cubic CsLiSeO₄(110) slab (F4̄3m), film thickness 5.8 Å by GGA-PBEsol -> ionization potential 5.77 eV
marcasite-type RuN₂, point defect In_Ru, substituted fraction x = 1/8 by r²SCAN -> lattice constant a 4.064 Å, lattice constant b 4.922 Å, lattice constant c 2.786 Å, mean distance from the doped site to its 6 nearest neighbours 2.227 Å, change in volume per atom 3.437 %
W₂Pt₄Ni₃, (100) thin film, around 8 Å in thickness, indices relative to the ordered structure's axes, outermost Ni exchanged for Cu by GGA-PBEsol -> mean distance to the nearest neighbour 2.515 Å, height between the outermost atoms 6.574 Å, distance from a replaced site to the nearest atom of the rest of the film 2.537 Å
VNi2Ga (I4/mmm), (100) surface, 5.9 Å film by PBEsol+DMFT -> largest lasting moment of a d shell in the paramagnet 1.531 μB, largest instantaneous moment of a d shell 2.391 μB, mass enhancement of the quasiparticles 2.265
zinc-blende AlAs(110) slab, film thickness 16.1 Å by r²SCAN -> ionization potential 5.62 eV [measured: AlAs (F-43m): ionisation energy = 6 eV]
hexagonal Zr₆RuInSi (P6̄) by r²SCAN+SOC -> energy of formation -0.50 eV per atom
monoclinic LaCuS₂ (P2₁/c), point defect Cd_Cu, Cd doping level: 25% by HSE -> calculated widest gap near the Fermi level 1.272 eV, calculated gap between filled and empty levels 0.000 eV
trigonal HfNi₃Zn₂ (P3̄m1) by GGA-PBEsol (remark: without LO-TO splitting) -> top optical phonon 251 cm⁻¹
L12 Pt₃In, point defect Ag_Pt, substituted fraction x = 1/24 by HSE -> density of states within about 0.4 eV of the Fermi level 0.526 states/eV per atom
monoclinic Au₆Ag₂In(100) slab (C2/m), film thickness 8.7 Å by HISS -> calculated band gap 0.00 eV
Co5Ni2Ga (Amm2), neutral Co-on-Ni antisite (site 1 of 2), 32-atom cell by r²SCAN -> mean outward shift of the defect site's first shell of neighbours 0.001 Å, largest shift of a host atom 0.041 Å
monoclinic Ta₂Nb₄C₃ (Cm), neutral point defect v_Nb (site 3 of 4), vs. pure elements, 27 atoms/cell by r²SCAN+SOC (remark: doubtful: it includes the strain energy of another functional's geometry) -> defect formation energy 5.06 eV
tetragonal Y₂NiZn (P4/mmm) by SevenNet-0 (machine-learned potential) -> elastic constant C44 14.69 GPa, Poisson's ratio (Hill average) 0.367, longitudinal speed of sound in a polycrystal 3.896 km/s, transverse speed of sound in a polycrystal 1.784 km/s, elastic Debye temperature 216.0 K
orthorhombic CeCoIrB₂C (F222) by r²SCAN -> volume 11.8 Å³ per atom
tetragonal Zr₆Ru₂LiZn₃ (I4mm) by r²SCAN -> bulk modulus 122 GPa
tetragonal YAu₂Si₂ (I4/mmm), point defect Sn_Si, substituted fraction x = 1/10 by HSE -> density of states within about 0.4 eV of the Fermi level 0.202 states/eV per atom
Ba8Pt3Pd2 (C2/m), neutral Pd vacancy, 26-atom cell by HSE -> density of states within about 0.4 eV of the Fermi level 0.468 states/eV per atom
trigonal SrGeF₆ (P312) by GAM -> calculated band gap 5.99 eV
Y3Au2Al3 (P-62m), Pt substituting for Au, 25% Pt by MN12-SX -> density of states within about 0.4 eV of the Fermi level 0.574 states/eV per atom
rhombohedral Sc₃Rh₄Cu(101̄0) slab (R3̄m), film thickness 6.4 Å by r²SCAN -> work function 3.86 eV
tetragonal Ti₅In₂Sb (I4/mmm), neutral point defect v_Ti (next to 4 Sb and 8 Ti), 32-atom host supercell by r²SCAN+SOC -> density of states within about 0.4 eV of the Fermi level 0.915 states/eV per atom
Hf4TaSSe9 (P1), neutral Se vacancy (site 2 of 9), 30-atom cell by mBEEF -> density of states within about 0.4 eV of the Fermi level 0.307 states/eV per atom
Li2TiO3 (C2/c), neutral Li vacancy (site 2 of 2), 36-atom cell by r²SCAN -> mean outward shift of the defect site's first shell of neighbours 0.061 Å, largest shift of a host atom 0.180 Å
tetragonal Zr₃PdZn₂(101) slab (P4/mmm), film thickness 12.5 Å by r²SCAN -> surface energy 1.84 J/m²